Simulation summary

CaMg2Al6C6 (space group P-31m, #162)
functional: r2SCAN+D4
energy of mixing from MgAl2C2 and CaAl2C2 in the P-3m1 structure: 21.05 meV/atom